Calculated properties

Compound  Space group  System  Functional  Calculated energy band gap [eV]  experiment
C2H8N2  P21/c  pressure: 1 GPa  rVV10  4.17  -
InAu2Sb (indium gold antimonide)  P21/m  -  DFT-HSE06  0.00  -
FI3Sn  Pnma  pressure: 4.5 GPa  HSE06+D3(BJ)  1.03  -
Cu2GeS4Sr  P3221  uniaxial strain ∥ [11-20]: +1.5%  DFT-PBEsol  1.09  unstrained Cu2GeS4Sr (trigonal): band gap 2.8 eV